Computed values

## YVGe (space group P4/nmm)
PBEsol results
remark: doubtful
density of states within about 0.4 eV of the Fermi level: 0.805 states/eV per atom

## tetragonal Sn<sub>4</sub>Ni<sub>3</sub>PdSr<sub>2</sub> (space group No. 115), neutral Sr vacancy (V<sub>Sr</sub>), 30-atom cell
PBEsol results
density of states within about 0.4 eV of the Fermi level: 0.630 states/eV per atom

## tetragonal Pt<sub>2</sub>Ge (space group No. 139), Al on the Ge site (Al<sub>Ge</sub>), 1 in 8
PBEsol results
density of states within about 0.4 eV of the Fermi level: 0.287 states/eV per atom

## WC-type ZrSe
LDA results
density of states within about 0.4 eV of the Fermi level: 0.231 states/eV per atom

## monoclinic NiCu<sub>11</sub>Hf<sub>4</sub> (space group No. 8)
r2SCAN results
density of states within about 0.4 eV of the Fermi level: 0.453 states/eV per atom
energy of mixing from HfNi3 and HfCu3 in the Pmmn structure: -0.595 meV/atom

## tetragonal Hf<sub>4</sub>SiP (space group No. 124)
r2SCAN+D3(BJ)-ATM+SOC results
density of states within about 0.4 eV of the Fermi level: 0.363 states/eV per atom

## triclinic VTi<sub>2</sub>Ta<sub>3</sub>C<sub>6</sub> (space group No. 2), Nb on the Ta site (Nb<sub>Ta</sub>) (site 2 of 2), 1 in 6
SCAN+rVV10 results
density of states within about 0.4 eV of the Fermi level: 0.340 states/eV per atom

## cubic PtTa<sub>3</sub> (space group No. 223), neutral Pt vacancy (V<sub>Pt</sub>), 32-atom cell
HSE06 results
density of states within about 0.4 eV of the Fermi level: 0.714 states/eV per atom

## tetragonal AlZn<sub>4</sub>Cu<sub>3</sub>Y<sub>2</sub> (space group No. 115), Si on the Al site (Si<sub>Al</sub>), 1 in 4
HSEsol results
density of states within about 0.4 eV of the Fermi level: 0.420 states/eV per atom

## 2H-tantalum disulphide, Cd on the Ta site (Cd<sub>Ta</sub>), 1 in 8
r2SCAN+D3(BJ) results
remark: doubtful: the cells may differ in a second way, such as a distortion that only some of them made, so their differences needn't come from the stated change
density of states within about 0.4 eV of the Fermi level: 0.521 states/eV per atom

## CaNb3O6 (space group Immm), Ta substituting for Nb (6-fold site), 1 in 12
r2SCAN results
density of states within about 0.4 eV of the Fermi level: 0.324 states/eV per atom

## triclinic NbTa<sub>3</sub>Hf<sub>3</sub>C<sub>7</sub> (space group No. 1)
r2SCAN+SOC results
density of states within about 0.4 eV of the Fermi level: 0.261 states/eV per atom

## orthorhombic NbYN<sub>2</sub> (space group No. 62)
HSE06 results
density of states within about 0.4 eV of the Fermi level: 0.200 states/eV per atom

## tetragonal Al<sub>3</sub>GaCu<sub>2</sub> (space group No. 115)
SOGGA results
remark: doubtful
density of states within about 0.4 eV of the Fermi level: 0.308 states/eV per atom

## cubic WV<sub>6</sub>Ge (space group No. 200), Zr on the W site (Zr<sub>W</sub>), 1 in 4
HSE06 results
density of states within about 0.4 eV of the Fermi level: 0.580 states/eV per atom

## triclinic Pt<sub>3</sub>Ta<sub>2</sub>S<sub>2</sub>Se<sub>8</sub> (space group No. 2), Bi on the Ta site (Bi<sub>Ta</sub>), 1 in 4
HSE06+D3(BJ) results
density of states within about 0.4 eV of the Fermi level: 0.099 states/eV per atom

## monoclinic Pt<sub>2</sub>Co<sub>3</sub>Fe<sub>2</sub> (space group No. 12)
HISS results
density of states within about 0.4 eV of the Fermi level: 0.265 states/eV per atom
spin polarisation near the Fermi level: -14.31 %
largest spin moment on one atom: 3.452 μB

## monoclinic TaHf<sub>2</sub>TiSe<sub>8</sub> (space group No. 10), Te on the Se site (Te<sub>Se</sub>) (site 2 of 4), 1 in 16
r2SCAN+D3(BJ) results
density of states within about 0.4 eV of the Fermi level: 0.341 states/eV per atom

## B11 TiAg (space group P4/nmm), Sc substituting for Ti, 1 in 16
optB88-vdW results
density of states within about 0.4 eV of the Fermi level: 0.586 states/eV per atom

## orthorhombic Al<sub>4</sub>Co<sub>4</sub>Rh<sub>2</sub>Ru<sub>2</sub>Ti<sub>3</sub>Ta (space group No. 42)
WC results
density of states within about 0.4 eV of the Fermi level: 0.672 states/eV per atom

## Ti3NiS6 (space group P-31c), Zr substituting for Ti (site 2 of 2), 1 in 12
HSE06 results
density of states within about 0.4 eV of the Fermi level: 0.288 states/eV per atom

## Ti4SnC2Se (space group P-6m2), neutral Se-on-Ti antisite (site 1 of 2), 32-atom cell
r2SCAN results
density of states within about 0.4 eV of the Fermi level: 0.445 states/eV per atom

## tetragonal GaPt<sub>5</sub>P (space group No. 123), neutral Ga antisite on the Pt site (Ga<sub>Pt</sub>) (11-fold site), 28-atom cell
PBEsol results
density of states within about 0.4 eV of the Fermi level: 0.332 states/eV per atom

## monoclinic PdPt<sub>2</sub>Fe<sub>8</sub>Mn (space group No. 6), neutral Fe vacancy (V<sub>Fe</sub>) (site 1 of 5), 24-atom cell
PBEsol results
remark: not the ground state
density of states within about 0.4 eV of the Fermi level: 1.165 states/eV per atom
spin polarisation near the Fermi level: -23.97 %
net spin moment of the cell: 47.28 μB
largest spin moment on one atom: 2.890 μB